HfPtSe4, atomically thin sheet by PET-MAD-S 1.6+D3(BJ) (machine-learned potential) → ΔEf -0.9 eV per atom
SrCaH4 (Pmn21) by PET-OMat-S+D3(BJ) (machine-learned potential) → ΔEf -0.6 eV per atom
ordered W0.5Mo0.5S1.75Se0.25 (Pm), neutral Se-on-S antisite (Se(S)) (site 6 of 7), 24 atoms per supercell by PBE+D3(BJ) → average outward displacement of the defect's nearest neighbors 0.028 Å, maximum displacement of a host atom from its unrelaxed position 0.031 Å
In4N3P (P-43m), S replacing P (S(P)), sublattice concentration 1/4 by LAK (remark: doubtful: it includes the strain energy of another functional's geometry) → substitutional energy -1.4 eV
rutile GeO2, (100) facet, 8.9 Å thick layer by GGA-PBEsol → electron affinity χ 6.3 eV
Zr3GeO8 (I-42m), neutral Zr vacancy (4-fold site), 24-atom cell by GGA-PBE (remark: doubtful) → largest single-site spin moment (m_max) 0.641 μ_B
KCuMnS2 (I-4m2), (100) facet, 5.8 Å thick layer by WC → work function φ 3.6 eV
beta-ZrNCl by LDA → CBM effective mass 0.87 m₀
Lu3ScS4 (Pm-3m) by r²SCAN → electronic DOS in a window of about ±0.4 eV centered on the Fermi energy 0.467 states/eV per atom
Ni2Al5 (C2/m), neutral Al-on-Ni antisite, 28-atom cell by GGA-PBEsol → electronic DOS in a window of about ±0.4 eV centered on the Fermi energy 0.336 states/eV per atom
ordered HfSn0.5Si0.5O4 (I-4m2), Ga replacing Si (Ga(Si)), sublattice concentration 1/4 by GGA-PBE → total magnetic moment per cell 0.969 μ_B, largest single-site spin moment (m_max) 0.095 μ_B
ordered Mg0.5Zn0.5O (R-3m), neutral H at an interstitial site (H(i)), 28-atom host supercell, chemical potentials taken from the elemental phases by LDA (remark: doubtful: it includes the strain energy of another functional's geometry) → formation energy E_f 2.4 eV
Li2AgF6 (P42/mnm), (100) surface, 7.1 Å film by GGA-PBE → electronic DOS in a window of about ±0.2 eV centered on the Fermi energy 0.435 states/eV per atom
Al6AsP2Sb3 (Cm), (010) facet, 18.6 Å thick layer by GGA-PBE (remark: doubtful: it includes the strain energy of another functional's geometry) → surface energy σ 0.6 J m⁻²
ordered Sr3Al0.5In0.5N3 (P-6) by PET-OMat-S+D3(BJ) (machine-learned potential) → volume 20 Å^3/atom
ordered Hf0.5Ti0.5Si2 (Amm2) by GGA-PBEsol → lattice constant a 3.597 Å, unit cell dimension b 3.583 Å, lattice parameter c 13.90 Å
CaI2 (P-3m1) by PBEsol+D3(BJ) → volume 35 Å^3/atom
zinc-blende FeN (F-43m), (110) facet, 16.2 Å thick layer by RPBE (remark: doubtful) → electronic DOS in a window of about ±0.2 eV centered on the Fermi energy 0.564 states/eV per atom
TiSi (Cmmm), (100) facet, 5.5 Å thick layer by WC → surface energy σ 1.9 J m⁻²
ZrTaC2 (P4/mmm), neutral Ta vacancy (V(Ta)), 32 atoms per supercell by GGA-PBE → electronic DOS in a window of about ±0.4 eV centered on the Fermi energy 0.237 states/eV per atom
ordered Hf0.5Zr0.5GeO4 (I-4m2) by r²SCAN (remark: doubtful: it includes the strain energy of another functional's geometry) → ΔEf -2.8 eV per atom
KHg2 (Imma), (110) surface, 4.5 Å film by MACE-MPA-0 (machine-learned potential) → surface energy σ 0.2 J m⁻²
TaWGeSi3 (Amm2), Sb replacing Si (Sb(Si)) (next to 5 Si, 2 Ta and 3 W), sublattice concentration 1/18 by SCAN → electronic DOS in a window of about ±0.4 eV centered on the Fermi energy 0.250 states/eV per atom
Au3Cu (Pm-3m), neutral Cu vacancy, 32-atom cell, Au-rich by GGA-PBEsol → formation energy E_f 0.3 eV
VPd3Ni2Si3 (Amm2) by SevenNet-l3i5 (machine-learned potential) → incompressibility 183 GPa
InSc5N5Sb (P3m1), Zn substituting for Sc (site 5 of 5), 1 in 15 by GGA-PBEsol → lattice constant a 3.504 Å, lattice parameter c 18.27 Å, average distance from the dopant site to its 4 nearest neighbors 2.068 Å, lattice volume change on a per-atom basis -0.343 %
ordered Zr0.75Ti0.25N (Pm-3m), Mo replacing Ti (Mo(Ti)), sublattice concentration 1/4 by GGA-PBE → electronic DOS in a window of about ±0.4 eV centered on the Fermi energy 0.403 states/eV per atom
Ta5NbC6 (C2/m), (100) facet, 9.4 Å thick layer by GGA-PBEsol → mean nearest-neighbour (NN) spacing 2.159 Å, height difference between the highest and lowest nuclei in the film 7.904 Å, separation of the closest pair of atoms 2.089 Å
ordered GaP0.8Sb0.2 (Imm2), (100) facet, 4.0 Å thick layer by HSE06@PBE → theoretical Eg (direct) 2.365 eV
LiInF4 (Pbcn), (010) facet, 5.9 Å thick layer by PBEsol+D3 → electron affinity χ 4.6 eV
MnP-type PtSi, (010) facet, 5.4 Å thick layer by GGA-PBEsol → mean nearest-neighbour (NN) spacing 2.376 Å, height difference between the highest and lowest nuclei in the film 3.497 Å, separation of the closest pair of atoms 2.359 Å
KNaGe7 (P3m1), (11-20) facet, 9.4 Å thick layer by PET-OMAD-S (machine-learned potential) → surface energy σ 0.5 J m⁻²